[r²SCAN] FeGa4 in Im-3m, transition: Curie: energy cost of spin disorder = 209 meV per spin, retention of local moment size upon spin disordering = 87 %, change in pressure from ordered to disordered local moments = -0.6 GPa